C54 titanium disilicide by RPBE -> adsorption energy of H by RPBE -0.12 eV
LaGa<sub>2</sub> in P6/mmm, H<sub>i</sub> by r2SCAN -> binding energy of one added H atom 0.41 eV, volume that one added H atom takes up -0.7 Å³, change of the cell's net moment with one H atom added 0.00 μB
LuNbGe in P4/nmm by r2SCAN+rVV10 -> volume 20 Å³ per atom
(010) AgZnGaSe<sub>3</sub> surface in Cm by r2SCAN+rVV10 -> ionization potential 5.8 eV
Sc<sub>3</sub>Te<sub>2</sub>S in C2/m by r2SCAN+rVV10 -> net magnetic moment 0.0 μB per atom
Ca<sub>4</sub>MgFe<sub>3</sub>O<sub>8</sub> in P-4 by r2SCAN+U -> volume 13 Å³ per atom
InSnBr3 in R3c by r2SCAN -> density 4.18 g/cm³, energy above competing phases 35 meV/atom, cohesive energy 2.71 eV/atom
Ti6N in P-31m by r2SCAN+rVV10 -> volume 15 Å³ per atom
Au(TeO<sub>3</sub>)Br in P-1 by r2SCAN+rVV10 -> density 6.61 g/cm³, energy above competing phases 89 meV/atom, cohesive energy 3.35 eV/atom
CdZn<sub>2</sub>Se<sub>3</sub> in Cc, Au<sub>Cd</sub> by r2SCAN+rVV10, against HSE06's band edges -> defect's acceptor level, above the valence-band top 0.91 eV, defect's deepest level, from the nearer band edge 0.91 eV
Co3Ir in Pm-3m, (111) surface by r2SCAN -> work function 5.2 eV
Hg<sub>8</sub>Cd<sub>3</sub>PtTe<sub>8</sub>S<sub>4</sub> in Cm by r2SCAN+rVV10 -> formation energy -0.2 eV per atom
MgAl<sub>2</sub>GeN<sub>4</sub> in Pmn2<sub>1</sub> by G₀W₀@r2SCAN -> calculated band gap by G0W0 5.48 eV
(01-1) MoGa<sub>15</sub>Ge<sub>4</sub>Sb<sub>8</sub>Te<sub>4</sub> surface in P1 by r2SCAN+rVV10 -> surface energy 0.8 J/m²
(103) chalcopyrite cadmium tin diphosphide surface by r2SCAN+rVV10 -> surface energy 0.8 J/m²
Zr3TiCu2 in Fd-3m, (100) surface by r2SCAN -> work function 3.7 eV